DFT results

MoTiS2Se2 in No. 156, -0.5% [1-100] uniaxial strain; PBE+D3(BJ); mean transverse strain ε_trans: 0.116 %
Zn3Rb2GeAs4 in No. 21, (001)-plane biaxial strain: -2%; MS2 (remark: doubtful); near-Fermi-level density of states (DOS, window half-width ≈ 0.2 eV): 0.092 states/eV per atom
TaAg2SbO6 in No. 148; DFT-PBE (remark: without LO-TO splitting); highest Γ-point phonon frequency: 819 cm^-1
cristobalite-like germanium diselenide in No. 122, -2.4% [100] uniaxial strain, lateral dimensions fixed; DFT-PBEsol; hole effective mass (harmonic mean over directions): 0.362 mₑ; E_strained − E_unstrained: 1.935 meV/atom; stress along the uniaxial loading direction (positive for tension): -0.914 GPa